Computed values

r2SCAN ΔSCF on r2SCAN+rVV10 geometries gives a surface Ti atom (bonded to 6 N; 3.4 Å below the surface's top heavy atom; one of 12 alike) of TiN(111), with a full layer of O in the places of the next N (remark: its lab check passed, but had no case like this; an idealized termination; its calibration, in a metal, may not carry over) an EB(Ti 2p3/2) (EF = 0, calibrated to one experimental line) of 454.65 eV.

RPBE ΔSCF on r2SCAN+rVV10 geometries predicts that a surface Ti atom (bonded to 7 Si, and to F of the adsorbate; 0.1 Å above the adsorbate-free surface's top heavy atom; one of 3 alike) beside reacted WF6 (split into F4W (on Si and Ti), F (on Si and Ti) and F (on Ti)) on pristine (001) facet of C54-type TiSi₂ (coverage 0.64 × 10¹⁴ cm⁻²) (remark: its lab check passed, but had no case like this; the thin slab distorts; the surface is metastable, as it has a lower form; its calibration, in a metal, may not carry over; other products may be lower) has an EB(Ti 2p3/2) (EF = 0, calibrated to one experimental line) of 454.31 eV.